Compound  Symmetry  System  lab value  Method  Remark  Electron effective mass [m_0]
orthorhombic SnSiS2F2  #31  -  -  DFT-LDA  -  0.97
antifluorite lithium telluride  -  0.5 GPa  -  DFT (PBE)  -  0.36
monoclinic Cd4HfSnO8  #10  -  -  r2SCAN meta-GGA  -  0.22
CrOBr (chromium oxybromide)  -  two-dimensional structure, biaxially strained in plane by +3%  -  DFT (PBEsol)  -  0.83
fresnoite (Ba2TiSi2O8)  -  -  -  r2SCAN meta-GGA  doubtful  3.29
monoclinic BiSbSe3  #9  biaxially strained by +2% in the (100) plane  -  r2SCAN meta-GGA  -  0.34
rhombohedral ScAlO3 (scandium aluminate)  #167  -  -  AM05  doubtful: the differences between the cells may be largely numerical noise or rounding  2.07
CsCl-type cesium iodide  -  2 GPa  CsI (CsCl type, Pm-3m) at ambient pressure: electron mass 0.96 m_e (polaron mass)  DFT (PBEsol)  -  0.48
orthorhombic LaOH  #70  -  -  optB88-vdW  -  0.57
tetragonal Ba4PbTi5O15  #123  uniaxial strain ∥ [110]: -1.5%  -  r2SCAN meta-GGA  -  0.67
Sr2HfSnO6  I4/m  -  -  DFT (PBE)  -  0.38
Sc2InGaO6  P-3m1  +1.6% biaxial strain in the (0001) plane  -  rSCAN  -  0.31